We ran DFT (r2SCAN) on a (111)-oriented surface of MnP-type NiGe (non-spin-polarized) and found that its surface energy is 1.43 J/m2.
When a (310)-oriented surface of CuCdAlTe3 [C222_1, orthorhombic] is calculated with r²SCAN+rVV10, the surface energy is 0.47 J/m2.
We ran DFT (r2SCAN) on a (010)-oriented surface of Y7In3N2 [Cmmm, orthorhombic] and found that its surface energy is 0.66 J/m2.
When a (331)-oriented surface of G-phase Ti6Co7Al16 is calculated with DFT (r2SCAN), the surface energy is 2.09 J/m2.
When a (10-12)-oriented surface of Hf5Ir3 [P6_122, hexagonal] is calculated with DFT (r2SCAN), the surface energy is 2.17 J/m2.
We ran DFT (r2SCAN) on a (101)-oriented surface of LaNi2SnSb [P4/nmm, tetragonal] (non-spin-polarized) and found that its surface energy is 1.12 J/m2.
We ran DFT (r2SCAN) on a (100)-oriented surface of Ba4VN4 [P-1, triclinic] and found that its surface energy is 0.43 J/m2.
When the (110) surface of HgZn3S4 [I-42m] is calculated with r²SCAN+rVV10, the surface energy is 0.60 J/m2.
We ran DFT (r2SCAN) on the (21-30) surface of ZrZn3 [P63/mmc] and found that its surface energy is 1.50 J/m2.
When a (210)-oriented surface of TaNb6Sb [Pm-3, cubic] is calculated with DFT (r2SCAN), the surface energy is 2.37 J/m2.
We ran DFT (r2SCAN) on a (102)-oriented surface of MnIrAl2 [P4/mmm, tetragonal] and found that its surface energy is 1.67 J/m2.
We ran DFT (r2SCAN) on a (110)-oriented surface of Ga8BiAs7 [F-43m, cubic] and found that its surface energy is 0.61 J/m2.